{"compound": "Sn3As4", "space_group": "P-43m, No. 215", "system": "at 2 GPa", "method": "MS2", "average volume per atom [Å³/atom]": 26.0}
{"compound": "TlPd8", "space_group": "I4/mmm, No. 139", "method": "DFT-r2SCAN", "average volume per atom [Å³/atom]": 15.7}
{"compound": "Au2CuSbO4", "space_group": "P1", "method": "DFT-PBEsol", "average volume per atom [Å³/atom]": 14.7}
{"compound": "HfSc2BaO6", "space_group": "P4/mmm, No. 123", "method": "MACE-MPA-0+D3(BJ) (machine-learned potential)", "average volume per atom [Å³/atom]": 13.0}
{"compound": "Ti2TaS2Se4", "space_group": "Cm, No. 8", "method": "rVV10", "average volume per atom [Å³/atom]": 21.8}
{"compound": "HfWS4", "space_group": "P-6m2, No. 187", "method": "DFT (LDA)", "average volume per atom [Å³/atom]": 18.7}
{"compound": "Sc2MgSiO6", "space_group": "R-3, No. 148", "method": "MACE-MPA-0 (machine-learned potential)", "average volume per atom [Å³/atom]": 10.2}
{"compound": "SnNi6Sr2", "space_group": "C2/m, No. 12", "system": "+1% uniaxial strain along [100]", "method": "DFT-HSE06", "average volume per atom [Å³/atom]": 16.8}